formula	space group	case	lab value	method	remark	result
double perovskite Cs2NaYCl6	-	on the lattice of Cs2NaLaCl6	-	PET-MAD-S 1.6 (machine-learned potential)	-	bulk modulus 14 GPa
zinc-blende AlP	F-43m	-1% biaxial strain in the (110) plane	-	PET-OMat-S (machine-learned potential)	-	lowest optical phonon at the zone centre (negative if imaginary) 431.9 cm⁻¹
ordered Ta0.5Nb0.5C	C2/m	+0.8% uniaxial strain along [001]	-	PBEsol	-	calculated band gap 0.00 eV
BaPbZr2O6	Pmm2	+3% biaxial strain in the (001) plane	-	rSCAN	doubtful	electron effective mass 0.82 m_e
In6Ga2Se5S3	Pm	-2.4% biaxial strain in the (001) plane	-	PET-OMat-S+D3(BJ) (machine-learned potential)	-	volume 26.2 Å³/atom
TaCu	C2/m	-1% biaxial strain in the (010) plane	-	optB88-vdW	-	density of states within about 0.2 eV of the Fermi level 0.686 states/eV per atom; energy relative to the unstrained cell 2.029 meV/atom; mean in-plane stress, positive in tension -2.129 GPa
Mg2Cd3STe4	Cm	-	-	PET-MAD-S 1.6 (machine-learned potential)	-	bulk modulus 40 GPa
Co2NbWO8	C2/m	-	-	PBE+U	-	lattice constant a 9.644 Å; lattice constant b 9.051 Å; lattice constant c 7.836 Å; β of the conventional cell 114.3 °
Sn2SiC	Cm	-	-	WC	-	density of states within about 0.2 eV of the Fermi level 0.162 states/eV per atom
HfSi4CGe4	R3m	-	-	r2SCAN	-	lattice constant a 3.574 Å; lattice constant c 52.18 Å; density 5.120 g/cm³; mean distance to the nearest neighbour 2.262 Å; shortest distance from Hf to its first shell of neighbours 2.729 Å; longest distance from Hf to its first shell of neighbours 2.839 Å
α-CsSnI3	Pm-3m	+2.4% uniaxial strain along [111], other dimensions held	-	HSE06@PBE	-	calculated band gap 0.92 eV
ZrNbN2	P4/mmm	-3.6% biaxial strain in the (110) plane	-	SevenNet-l3i5 (machine-learned potential)	-	energy relative to the unstrained cell 59.24 meV/atom; mean in-plane stress, positive in tension -25.21 GPa
Ba2PtCdC6	Fm-3m	-	-	MACE-MPA-0 (machine-learned potential)	-	formation energy 1.83 eV/atom
BN	F-43m	-	band gap 6.4 eV (cubic)	PBE0	-	calculated band gap 6.62 eV
Re2O4Cl5	P1	-	-	rev-vdW-DF2	-	calculated band gap 0.55 eV
Ta2Nb2VMoN6	P-6	-	-	PBEsol	-	volume 10.8 Å³/atom